PBEsol predicts that Hg4SSe3 (space group Pm) has a Voigt–Reuss–Hill shear modulus of 14.07 GPa, a Hill-averaged Young's modulus of 38.77 GPa, a frequency of the highest optical mode at Γ in the computed cell of 246.0 cm-1, a polycrystalline Poisson's ratio ν (Hill average) of 0.378, a longitudinal wave speed c$_{L}$ in a polycrystal of 3.001 km s⁻¹ and a polycrystalline transverse sound velocity of 1.330 km s⁻¹.